DFT results

Q: What does DFT-r2SCAN give for BaPtRuGe2 in I-4m2?
A: The volume is 21.6 A^3/atom.

Task: estimate the PET-OMat-S (machine-learned potential) result for FeCo2Ni2Pt in Amm2 (1 + 1 superlattice).
Answer: volume 11.8 A^3/atom